According to HSE06, KAgBa2Sb2 (P-6m2) (remark: doubtful: it includes the strain energy of another functional's geometry) has a formation enthalpy of -0.69 eV per atom. At the PBEsol level, Y4SnBiS2 (P2/m) shows a formation enthalpy of -1.44 eV per atom. According to LDA, Cu3AgCd2Si2Se4Te4 (C2) (remark: doubtful: it includes the strain energy of another functional's geometry) has a formation enthalpy of -0.12 eV per atom. At the rev-vdW-DF2 level, BaNb2O9Sb2 (I4/mmm) shows a formation enthalpy of -2.43 eV per atom. At the LDA level, BCuTi (P-3m1) (remark: doubtful: it includes the strain energy of another functional's geometry) shows a formation enthalpy of -0.45 eV per atom. According to PBEsol, Ba2O6TlV (R-3) has a formation enthalpy of -2.26 eV per atom. At the HSE06 level, ordered In0.8Ga0.2Sb (I-4) shows a formation enthalpy of -0.23 eV per atom. According to PET-OMat-S (machine-learned potential), MoPt2Se6 (C2/m) (remark: doubtful: it includes the strain energy of another functional's geometry) has a formation enthalpy of -0.30 eV per atom. According to WC, HfIrCuIn (F-43m) has a formation enthalpy of -0.43 eV per atom. According to r²SCAN, Nb2Hf2C3 (R3m) has a formation enthalpy of -0.84 eV per atom. At the PET-MAD-S 1.6 (machine-learned potential) level, Rb3AlF6 (I4/m) shows a formation enthalpy of -3.43 eV per atom. According to SevenNet-0 (machine-learned potential), Br6CdRh (R-3) has a formation enthalpy of -0.60 eV per atom. At the r²SCAN level, F2STh (Pmmn) shows a formation enthalpy of -3.69 eV per atom. According to rMS-RPBEl, ordered Hf0.5Ti0.5SnS4 (C2/m) has a formation enthalpy of -0.79 eV per atom. At the HSE06 level, Li2PbS2Se2Sn (P2) (P2-type order, 44% pairs of dissimilar atoms) shows a formation enthalpy of -0.85 eV per atom. At the PET-OMAD-S (machine-learned potential) level, Ag12SnZn3 (P4/mmm) shows a formation enthalpy of -0.04 eV per atom. At the RPA@r2SCAN level, MnNb5 (Cmmm) shows a formation enthalpy of -0.01 eV per atom. According to r²SCAN, InB5AsSb5 (P3m1) has a formation enthalpy of 0.28 eV per atom. At the HSE06 level, Ca2Ge3Ir4Zn (P-4m2) shows a formation enthalpy of -0.68 eV per atom. At the BEEF-vdW level, LaLi5 (F-43m) shows a formation enthalpy of 0.07 eV per atom. According to TM, Cr3Ir (Immm) (remark: doubtful: it includes the strain energy of another functional's geometry) has a formation enthalpy of 0.07 eV per atom. According to r2SCAN+D3(BJ), Cs3F3O3Te (R3) (remark: doubtful: it includes the strain energy of another functional's geometry) has a formation enthalpy of -2.22 eV per atom. At the AM05 level, ordered GeS0.5Se0.25Te0.25 (R3m) (remark: doubtful: it includes the strain energy of another functional's geometry) shows a formation enthalpy of -0.22 eV per atom. At the PBEsol level, CoNi3 (I4/mmm) shows a formation enthalpy of 0.00 eV per atom. According to rVV10, C26H26Br2N2Se3 (P-1) has a formation enthalpy of -0.05 eV per atom. According to PBEsol, ordered Mg3In0.5Al0.5 (P4/mmm) has a formation enthalpy of -0.05 eV per atom. According to HSE06+D3(BJ), C8H6N2O2Te4 (P-1) (remark: doubtful: it includes the strain energy of another functional's geometry) has a formation enthalpy of 0.06 eV per atom. At the PBEsol level, As3B4InP2 (Imm2) shows a formation enthalpy of 0.01 eV per atom. At the PET-OMat-S (machine-learned potential) level, BiSbSn2Te5 (Cmc2_1) shows a formation enthalpy of -0.15 eV per atom. According to r²SCAN, Ge4Li3Rh8Zn (I4/mmm) has a formation enthalpy of -0.49 eV per atom. According to PET-OMat-S+D3(BJ) (machine-learned potential), Cu2HfS4Zn (Pmn2_1) has a formation enthalpy of -0.83 eV per atom. At the PBEsol level, GeMo3Si5 (I4mm) shows a formation enthalpy of -0.53 eV per atom.